Computed values

tetragonal Ag-Cu-Al compound AgCuAl3 (110) surface in I4mm, tetragonal, 7.9 Å thick layer; SevenNet-0 (machine-learned potential); surface energy: 0.70 J/m²
monoclinic barium strontium tin antimonide Ba2SrSn2Sb4 (010) surface in C2/m, monoclinic, 10.7 Å thick layer; DFT-LDA (remark: doubtful: it includes the strain energy of another functional's geometry); surface energy: 0.57 J/m²